DFT results

* GaN(10-10), with one F on each top Ga and one H on each top N, band of the N-H stretch of hydrogen-bonded NH bonded to three Ga (6 modes per cell), cell area 1.0 nm²: r²SCAN+rVV10 (remark: rough for a hydrogen-bonded group) anharmonic frequency (Morse estimate) 3198 cm^-1
* amorphous In-Ga-Zn oxide (In:Ga:Zn = 4:2:3), Ga atom (neighbours O at 1.84, 1.85 and 1.85 Å; nearest metal Zn at 3.01 Å; 1.9 Å from the defect) with the most spin in its sphere at an O vacancy (charge +1; the missing O was bonded to 1 In, 1 Ga and 2 Zn; nearest metals Ga at 1.9 Å, Zn at 2.2 Å, Zn at 2.2 Å, In at 2.9 Å and Ga at 3.2 Å): LAK on r²SCAN geometries (remark: not checked against measurements; a learned potential made the glass; the isotropic part lacks core polarization; this form is never the stable one in HSE06) ⁶⁹Ga isotropic HFC constant 1301 MHz, smallest-magnitude principal value of the ⁶⁹Ga hyperfine tensor 1236 MHz, principal value of A(⁶⁹Ga) with the second-largest magnitude 1238 MHz, principal ⁶⁹Ga hyperfine coupling constant of largest magnitude 1431 MHz
* the gas-phase dissociative electron attachment e⁻ + GaMe(SH) → Ga(SH)⁻ + CH3: ωB97M-V//ωB97X-D3(BJ) (remark: not checked against measurements) thermochemical onset at 0 K 0.88 eV
* neutral S atom interacting with a neutral Au atom in vacuum, lowest-lying state found, central collision (b = 0), energy in the centre-of-mass frame: scalar-relativistic PBE0 (remark: not checked against measurements) distance of closest approach at 1 eV 1.725 angstrom, distance of closest approach at 3 eV 1.655 angstrom, distance of closest approach at 10 eV 1.507 angstrom, distance of closest approach at 30 eV 1.310 angstrom, distance of closest approach at 100 eV 1.060 angstrom, distance of closest approach at 300 eV 0.835 angstrom